Computed values

The (110) surface of Ni in Fm-3m (9.9 Å film) was studied in ADP (force field), where its surface energy equals 2.3 J/m². As measured, Ni (Fm-3m) has a mean surface energy of 1.9 J/m² (solid-vapour, near melting point).

Within PET-OMat-S (machine-learned potential), Ni3In2Bi2(110) in C2/m (7.9 Å thick layer) is found to have a surface energy of 0.8 J/m².

PbZnS2(010) in Cm (7.5 Å thick layer) was studied in DFT-PBE (remark: doubtful: it includes the strain energy of another functional's geometry), where its surface energy equals 0.0 J/m².

Within DFT-PBEsol, the (11-20) surface of InAl2N2P in P3m1 (5.2 Å film) is found to have a surface energy of 1.1 J/m².

TiW2(010) in Cmmm (6.7 Å thick layer) was studied in EAM (force field), where its surface energy equals 1.8 J/m².

CoCuAl2(110) in P4/mmm (8.2 Å thick layer) was studied in DFT-PBEsol (remark: doubtful: it includes the strain energy of another functional's geometry), where its surface energy equals 1.8 J/m².

Within WC, C14 SrMg2(10-10) in P6_3/mmc (5.6 Å thick layer) (remark: doubtful: it includes the strain energy of another functional's geometry) is found to have a surface energy of 0.6 J/m².

Within MACE-MPA-0+D3(BJ) (machine-learned potential), fergusonite YTaO4(010) in C2/c (5.5 Å thick layer) is found to have a surface energy of 1.5 J/m².